Calculated properties

When V2HfCN2 (I4/mmm, no. 139) (on the lattice of Zr2HfCN2) is calculated with DFT (PBEsol), the mean density of states in a window of roughly ±0.2 eV centred on EF is 0.892 states/eV per atom, the DOS spin polarization near EF is 50.93 % and the largest local spin magnetic moment μ_spin is 1.208 μ_B.

We ran DFT (PBEsol) on ordered BaZr0.5Ti0.5O3 (Fm-3m, no. 225) and found that its lowest ω_opt(Γ) (< 0 if imaginary) is 121.4 1/cm.

When tetragonal FeTe is calculated with WC, the magnetic moment per atom is 0.98 μ_B/atom.

When ordered W0.5Mo0.5S1.75Se0.25 (Cm, no. 8) (+1% uniaxial strain along [001]) is calculated with MACE-MPA-0+D3(BJ) (machine-learned potential), the V/N is 18.3 Å^3/atom.

We ran DFT (PBEsol) on MnCoNi (P3m1) (-1.5% biaxial strain in the (0001) plane) and found that its unit cell dimension a is 2.394 angstrom, its lattice constant c is 6.018 angstrom, its density ρ is 9.595 g/cm^3, its average nearest-neighbor distance is 2.376 angstrom, its d_min(Co–first shell) is 2.367 angstrom and its maximum first-shell bond length around cobalt is 2.480 angstrom.

When TlScF4 (P4/mmm) is calculated with DFT (r2SCAN) (remark: doubtful), the harmonic mean of the directional hole effective masses is 1.493 m_e.

We ran DFT (PBEsol) on Sn2GeTe3 (P-3m1, no. 164) (+2% biaxial strain in the (0001) plane) and found that its relative change in the (0001) interplanar spacing is -2.397 %.

When TiSiCSn (Pmm2) is calculated with DFT (r2SCAN), the mean density of states in a window of roughly ±0.2 eV centred on EF is 0.426 states/eV per atom, the avg. Fermi velocity vF is 3.713 10⁵ m/s, the DOS spin polarization near EF is -33.65 % and the largest local spin magnetic moment μ_spin is 1.047 μ_B.

In experiments on AlF3 (R-3c), the band gap is 11.0 eV (approximate value). When alpha-AlF3 (R-3c) is calculated with optB88-vdW, the calculated smallest valence-to-conduction band gap at the same k-point is 7.874 eV.

We ran rev-vdW-DF2 on SnPtS4 (P-3m1, no. 164) and found that its unit cell dimension a is 3.628 angstrom, its lattice constant c is 10.89 angstrom, its density ρ is 5.914 g/cm^3 and its average nearest-neighbor distance is 2.496 angstrom.

We ran DFT-LDA on WMoO6 (P4cc) (remark: doubtful) and found that its harmonic mean of the directional hole effective masses is 1.394 m_e.

When Ba2ZrSnO6 (P4/mmm, no. 123) is calculated with DFT (PBE), the bulk modulus is 143 GPa.

When ordered WSe1.5Te0.5 (P3m1, no. 156) (+2.4% uniaxial strain along [1-100]) is calculated with rev-vdW-DF2, the V/N is 22.1 Å^3/atom.

We ran DFT (PBEsol) on Al2InAs (P6_3/mmc, no. 194) (at 2 GPa) and found that its calculated band-gap energy is 0.00 eV.

We ran MS2 on HfZr3C3N (R3m) (remark: doubtful: it includes the strain energy of another functional's geometry) and found that its formation energy per atom is -1.22 eV atom⁻¹.

We ran rSCAN on ordered PdNi3Ge3.5Si0.5 (Pm, no. 6) (-0.5% biaxial strain in the (001) plane) and found that its mean density of states in a window of roughly ±0.4 eV centred on EF is 0.297 states/eV per atom.